Calculations on Y12BiTa3O28 (P2) with r2SCANh yield a net moment of 0.00 μB/atom.

With r2SCAN, we obtain for Al3RhO6 (R3, #146) an energy of formation of -2.66 eV/atom.